| compound | system | functional | remark | result |
|---|---|---|---|---|
| adsorbed nickel cluster of 5 atoms on clean MgO(100) | lowest-energy structure found, unreacted with the surface | PBEsol | the same calculation in r2SCAN+rVV10 missed its lab check | E$_{b}$ = [n E$_{adatom}$/slab − E$_{cluster}$/slab − (n − 1) E$_{slab}$]/n 1.47 eV; energy to remove one atom from the cluster as an isolated adatom 2.64 eV; energy per atom relative to the bulk metal 1.90 eV; per-atom atomization energy of the supported cluster, to free atoms and the bare surface 3.56 eV; fragmentation energy into adsorbed clusters of 3 and 2 atoms 2.96 eV |
| Sb3 supported on H-capped Si(111), with a single H atom per top-layer Si atom | lowest-energy structure found, unreacted with the surface | PBEsol | the same calculation in r2SCAN+rVV10 missed its lab check; rests on an intact structure that is metastable against reacting with the surface | E$_{b}$ = [n E$_{adatom}$/slab − E$_{cluster}$/slab − (n − 1) E$_{slab}$]/n 1.99 eV; energy to remove one atom from the cluster as an isolated adatom 2.62 eV; per-atom atomization energy of the supported cluster, to free atoms and the bare surface 2.12 eV |
| a 5-atom Pt cluster on bare GaN(10-10) | lowest form found, unreacted with the surface | PBEsol | the same calculation in r2SCAN+rVV10 missed its lab check; a larger cell may hold a lower, longer shape | E$_{b}$ = [n E$_{adatom}$/slab − E$_{cluster}$/slab − (n − 1) E$_{slab}$]/n 0.90 eV; energy to remove one atom from the cluster as an isolated adatom 1.26 eV; energy per atom relative to the bulk metal 1.28 eV; fragmentation energy into adsorbed clusters of 3 and 2 atoms 2.15 eV |
| Pd_2 cluster on graphene | lowest-energy structure found, unreacted with the surface | r2SCAN+rVV10 | this method missed its lab check | E$_{b}$ = [n E$_{adatom}$/slab − E$_{cluster}$/slab − (n − 1) E$_{slab}$]/n 0.30 eV; energy to remove one atom from the cluster as an isolated adatom 0.60 eV; per-atom atomization energy of the supported cluster, to free atoms and the bare surface 1.82 eV |